DFT results

We ran HSE06 on Be2MgSeS2 (space group Cc) (uniaxial [001] strain of +2.4%, laterally clamped) (remark: without LO-TO splitting) and found that its highest-frequency Γ mode without LO–TO splitting is 552 cm-1.